Simulation summary

Crystal, Symmetry, System, Method, Remark, Isotropic hyperfine coupling to arsenic-75 [MHz], ⁷⁵As anisotropic HFCC (A∥ − A_iso)/2 [MHz]
zinc-blende gallium monoarsenide, -, "Ta substituting for Ga (Ta_{Ga}), charge +1, spin 1/2, about D2d symmetry, nucleus: As with 4 Ga at 2.45 to 2.46 Å, 4.73 Å from the atom with the most spin, mean of 4 alike", r²SCAN on HSE06 geometries, the isotropic part lacks core polarization; in a test radical the isotropic part was over 25% off the all-electron value, -0.78, 1.68
wurtzite GaN, P63mc, "As on N's site next to B on Ga's site, charge +1, spin 1/2, about Cs symmetry, nucleus: As with 1 B at 2.22 Å and 3 Ga at 2.30 to 2.31 Å, part of the defect and with the most spin", PBEsol on HSE06 geometries, the isotropic part lacks core polarization; in a test radical the isotropic part was over 25% off the all-electron value, 117, 130